Simulation summary

* freestanding ZrO2 membrane with (100) faces and 6 cation layers, derived from the antipolar orthorhombic Pbca polymorph, hkl in the 10.1 × 5.3 × 5.1 Å cell setting, 2 HCl/27 Å² adsorbed on each face: LDA on r2SCAN+rVV10 geometries (remark: not checked against measurements; sensitive to the arrangement of H) magnitude of the vacuum-level step across the film 0.00 eV
* vacuum-separated HfO2 (-111) slab containing 5 cation layers and constructed from the monoclinic structure (space group P21/c), surface loading of 4 HF for every 44 Å² of each face: r2SCAN on r2SCAN+rVV10 geometries (remark: not checked against measurements; sensitive to the arrangement of H) magnitude of the vacuum-level step across the film 0.00 eV
* vacuum-separated Hf0.5Zr0.5O2 (100) slab containing 6 cation layers and constructed from the monoclinic structure (space group P21/c), alternating planes of hafnium and zirconium, uptake of 1 HF per 27 Å² cell on each face: r2SCAN+rVV10 (remark: not checked against measurements; sensitive to the arrangement of H) magnitude of the vacuum-level step across the film 0.00 eV, ionisation energy change ΔIE from the bare film (bulk band-edge reference, two-face average) 0.45 eV